Ag2CdZrO4 (space group I-4) / MACE-MPA-0 (machine-learned potential) / C44 3.69 GPa / νH 0.476 / longitudinal sound speed in the polycrystalline material 3.451 km s⁻¹ / polycrystalline shear wave velocity 0.738 km s⁻¹ / Debye temperature derived from elastic moduli 97.10 K
TaNb₂WO₆ (space group R3, rhombohedral) / PET-MAD-S 1.6 (machine-learned potential) (remark: doubtful: the cell is unstable against strain in DFT) / C44 134.6 GPa / νH 0.339 / longitudinal sound speed in the polycrystalline material 6.041 km s⁻¹ / polycrystalline shear wave velocity 2.978 km s⁻¹ / Debye temperature derived from elastic moduli 443.0 K
Ti₅HfCN₅ (space group P3m1, trigonal) / SevenNet-0 (machine-learned potential) / C44 176.6 GPa / νH 0.296 / longitudinal sound speed in the polycrystalline material 8.139 km s⁻¹ / polycrystalline shear wave velocity 4.381 km s⁻¹ / Debye temperature derived from elastic moduli 674.6 K
MgZnSeTe (space group R3m, rhombohedral) / PET-OMAD-S (machine-learned potential) / C44 13.70 GPa / νH 0.338 / longitudinal sound speed in the polycrystalline material 3.923 km s⁻¹ / polycrystalline shear wave velocity 1.943 km s⁻¹ / Debye temperature derived from elastic moduli 215.7 K
Ti₂CB (space group P3̄m1, trigonal) / SevenNet-0 (machine-learned potential) / C44 190.6 GPa / νH 0.282 / longitudinal sound speed in the polycrystalline material 9.371 km s⁻¹ / polycrystalline shear wave velocity 5.165 km s⁻¹ / Debye temperature derived from elastic moduli 773.6 K
Ir4RhAl5 (space group P4/m) / PET-OMAD-S (machine-learned potential) / C44 127.7 GPa / νH 0.284 / longitudinal sound speed in the polycrystalline material 5.410 km s⁻¹ / polycrystalline shear wave velocity 2.972 km s⁻¹ / Debye temperature derived from elastic moduli 416.3 K
ScPd₅Al₄ (space group P4/mmm, tetragonal) / PET-OMat-S (machine-learned potential) / C44 66.60 GPa / νH 0.349 / longitudinal sound speed in the polycrystalline material 5.153 km s⁻¹ / polycrystalline shear wave velocity 2.481 km s⁻¹ / Debye temperature derived from elastic moduli 334.9 K
KAgTe (space group P-62m) / SevenNet-l3i5 (machine-learned potential) / C44 7.42 GPa / highest Gamma-point phonon wavenumber of the calculated cell 138.9 cm-1 / νH 0.353 / longitudinal sound speed in the polycrystalline material 2.853 km s⁻¹ / polycrystalline shear wave velocity 1.360 km s⁻¹ / Debye temperature derived from elastic moduli 148.5 K
ZrAg₂In (space group P4mm, tetragonal) / PET-OMAD-S (machine-learned potential) / C44 58.83 GPa / νH 0.363 / longitudinal sound speed in the polycrystalline material 3.914 km s⁻¹ / polycrystalline shear wave velocity 1.816 km s⁻¹ / Debye temperature derived from elastic moduli 228.3 K
Hf3ZrIn2C2 (space group P3m1) / MACE-MPA-0 (machine-learned potential) / C44 81.34 GPa / νH 0.243 / longitudinal sound speed in the polycrystalline material 4.886 km s⁻¹ / polycrystalline shear wave velocity 2.846 km s⁻¹ / Debye temperature derived from elastic moduli 359.4 K
Ga₅AlP₃Sb₃ (space group P3m1, trigonal) / PET-MAD-S 1.6 (machine-learned potential) / C44 34.33 GPa / νH 0.248 / empirical Vickers hardness estimate 5.700 GPa / longitudinal sound speed in the polycrystalline material 4.884 km s⁻¹ / polycrystalline shear wave velocity 2.826 km s⁻¹ / Debye temperature derived from elastic moduli 321.9 K
In₅Ga₂P₇ (space group I4̄m2, tetragonal) / PET-OMAD-S (machine-learned potential) / C44 44.56 GPa / νH 0.290 / empirical Vickers hardness estimate 5.076 GPa / longitudinal sound speed in the polycrystalline material 4.952 km s⁻¹ / polycrystalline shear wave velocity 2.694 km s⁻¹ / Debye temperature derived from elastic moduli 311.0 K